Simulation summary

[HSE06+D3] AlBrI2 (space group P-1), at 8 GPa: calculated lowest direct band-gap energy E_dir = 1.853 eV
[DFT-PBEsol] Cs2LiCoC6N6 (space group Fm-3m): reciprocal of the direction-averaged inverse hole effective mass = 3.463 m0